First-principles data

Task: estimate the r²SCAN molecular dynamics result for the Si PKA in silicon [Fd-3m] (individual trajectory, 144-atom cell, T = 0 K, struck atom bound to 4 Si atoms and given 14.3 eV of kinetic energy, directed about 3° from [110] and 37° from the direction of a bonding partner, Si atom 3.8 Å forward along the recoil axis at a lateral offset of 0.2 Å).
Answer: potential energy over the perfect crystal's (at 3.42 fs) 0.78 eV, potential energy over the perfect crystal's (at 5.78 fs) 2.13 eV, potential energy over the perfect crystal's (at 8.3 fs) 3.84 eV, potential energy over the perfect crystal's (at 11.06 fs) 4.99 eV, potential energy over the perfect crystal's (at 17.31 fs) 4.45 eV and potential energy over the perfect crystal's (at 25.85 fs) 6.26 eV

Task: estimate the r²SCAN molecular dynamics result for the As PKA in gallium arsenide [F-43m] (primary knock-on atom with 4 bonds to Ga, given 14.3 eV of kinetic energy along [1 0.08 0.09], 55° from head-on with a bonded neighbor, aimed 1.5 Å wide of the Ga atom 4.5 Å ahead, one 144-atom simulation at 0 K).
Answer: potential energy over the perfect crystal's (at 676.28 fs) 9.89 eV

Task: estimate the HSE06 on r²SCAN geometries result for the Ge PKA in ordered Si₀.₅Ge₀.₅ [F-43m] (individual trajectory, 144-atom cell, T = 0 K, struck atom bound to 4 Si atoms and given 13.1 eV of kinetic energy, directed about 3° from [111] and 68° from the direction of a bonding partner, Si atom 4.1 Å forward along the recoil axis at a lateral offset of 2.1 Å) (remark: not checked against measurements).
Answer: potential energy over the perfect crystal's (at the trajectory's highest frame) 10.84 eV

Task: estimate the r²SCAN molecular dynamics result for the N PKA in silicon nitride (one simulation in a 182-atom β-Si₃N₄ cell at 0 K, 17.2 eV transferred to an atom outside the threefold axes with 3 bonds to Si, momentum tilted approx. 3° from [-1010] and 55° from the direction of a bonded neighbour, N atom at forward distance 4.1 Å and lateral offset 0.5 Å).
Answer: potential energy over the perfect crystal's (at 2.96 fs) 1.81 eV, potential energy over the perfect crystal's (at 3.73 fs) 2.65 eV, potential energy over the perfect crystal's (at 5.35 fs) 4.24 eV, potential energy over the perfect crystal's (at 7.97 fs) 6.03 eV, potential energy over the perfect crystal's (at 11.92 fs) 8.87 eV and potential energy over the perfect crystal's (at 18.21 fs) 11.86 eV

Q: What does r²SCAN give for a recoiling Ge atom in Ge [Fd-3m] (bonded to 4 Ge, 144-atom cell at 0 K, kicked along [-0.04 -0.73 1], 35° from pointing at a bonded neighbour, on a line that passes 0.6 Å from the Ge atom 4.0 Å ahead, one trajectory after a recoil of 51.4 eV) (remark: not checked against measurements)?
A: The potential energy over the perfect crystal's (at the trajectory's highest frame) is 36.72 eV.

Q: What does PBEsol on r²SCAN geometries give for the N PKA in aluminum nitride [P6₃mc] (wurtzite-type, 192-atom supercell at 0 K, one trajectory, recoil atom 4-fold coordinated by Al, launched with 51.4 eV along [0.11 0.08 -0.19 -1], 10° from head-on with a bonding partner, Al atom 1.9 Å along the launch line and 0.3 Å off it) (remark: not checked against measurements)?
A: The potential energy over the perfect crystal's (at the trajectory's highest frame) is 34.89 eV.

Q: What does r²SCAN molecular dynamics give for a recoiling C atom in C [Fd-3m] (bonded to 4 C, 184-atom cell at 0 K, kicked along [-1 -0.32 -0.49], 54° from pointing at a bonded neighbour, on a line that passes 0.4 Å from the C atom 2.9 Å ahead, one trajectory after a recoil of 42.8 eV)?
A: The potential energy over the perfect crystal's (at 24.88 fs) is 35.32 eV, the potential energy over the perfect crystal's (at 36.68 fs) is 32.06 eV, the potential energy over the perfect crystal's (at 53.62 fs) is 31.26 eV, the potential energy over the perfect crystal's (at 81.84 fs) is 29.92 eV and the potential energy over the perfect crystal's (at 120.42 fs) is 29.07 eV.

Q: What does RPBE on r²SCAN geometries give for the O PKA in silica (low-quartz structure, supercell of 180 atoms at 0 K, struck atom bound to 2 Si and launched with 15.7 eV along [0.1 0.09 -0.19 1], 54° from the vector to a bonded atom, Si at forward distance 1.0 Å and lateral offset 1.3 Å, one simulation) (remark: not checked against measurements)?
A: The potential energy over the perfect crystal's (at the trajectory's highest frame) is 11.90 eV.

Q: What does HSE06 on r²SCAN geometries give for the O PKA in magnesium oxide [Fm-3m] (one 27.1 eV recoil event along [-0.73 -0.14 -1] in a 184-atom cell at 0 K, 6-fold coordinated by Mg, launched 37° from the vector to a bonded neighbour, initial line of flight passing 0.6 Å from the O atom 2.9 Å ahead) (remark: not checked against measurements)?
A: The potential energy over the perfect crystal's (at the trajectory's highest frame) is 20.52 eV.

Q: What does r²SCAN molecular dynamics give for the C PKA in silicon carbide [P6₃mc] (one simulation of a 42.8 eV primary knock-on atom with 4 bonds to Si on one of the crystallographically distinct 4H sites, supercell of 192 atoms at 0 K, launched towards one bonding partner roughly 3° off their axis, 3° from the direction to a bonded atom and 68° from the c axis, along a line missing the silicon atom 1.9 Å ahead by 0.1 Å)?
A: The potential energy over the perfect crystal's (at 272.76 fs) is 23.74 eV.

Task: estimate the r²SCAN molecular dynamics result for the O PKA in hafnium oxide (monoclinic baddeleyite structure, axes a < b < c, β = 99°, bonded to 4 Hf, 192-atom cell at 0 K, kicked along [1 0.07 0.37], 61° from pointing at a bonded neighbour, on a line that passes 0.9 Å from the O atom 2.8 Å ahead, one trajectory after a recoil of 27.1 eV).
Answer: potential energy over the perfect crystal's (at 28.56 fs) 15.39 eV, potential energy over the perfect crystal's (at 42.1 fs) 14.30 eV, potential energy over the perfect crystal's (at 62.23 fs) 18.91 eV, potential energy over the perfect crystal's (at 95.34 fs) 19.37 eV, potential energy over the perfect crystal's (at 138.47 fs) 16.30 eV and potential energy over the perfect crystal's (at 210.56 fs) 14.30 eV

Q: What does r²SCAN molecular dynamics give for the Al PKA in alumina (corundum lattice, primary knock-on atom with 6 bonds to O, 190-atom simulation cell at 0 K, initial velocity along [0.05 0.95 -1 -0.04], 38° off the direction of a bond partner, impact parameter 0.8 Å for the O atom 4.3 Å ahead, one run at a recoil energy of 17.2 eV)?
A: The potential energy over the perfect crystal's (at 4.12 fs) is 2.31 eV, the potential energy over the perfect crystal's (at 5.21 fs) is 3.54 eV, the potential energy over the perfect crystal's (at 7.58 fs) is 5.83 eV, the potential energy over the perfect crystal's (at 11.85 fs) is 6.84 eV, the potential energy over the perfect crystal's (at 17.23 fs) is 8.79 eV and the potential energy over the perfect crystal's (at 24.11 fs) is 9.79 eV.

Task: estimate the RPBE on r²SCAN geometries result for the S PKA in molybdenum disulfide (2H phase, one run with a 8.29 eV PKA bonded to 3 Mo atoms, 150-atom cell at 0 K, r2SCAN+rVV10 lattice constants, PKA launched ~3° off [000-1] and 128° from the vector to a bonded neighbour, aimed 0.2 Å wide of the Mo atom 4.7 Å in front) (remark: not checked against measurements).
Answer: potential energy over the perfect crystal's (at the trajectory's highest frame) 7.24 eV

Task: estimate the PBEsol on r²SCAN geometries result for the O PKA in disilicon dinitride oxide (sinoite lattice with c < b < a, 2-fold Si-coordinated site, cell size 200 atoms, temperature 0 K, [0.31 -1 -0.4] knock-on, 80° off the vector to a bonded neighbour, N atom 4.1 Å ahead with a lateral offset of 0.8 Å, one simulation with 13.1 eV transferred to the struck atom) (remark: not checked against measurements).
Answer: potential energy over the perfect crystal's (at the trajectory's highest frame) 10.08 eV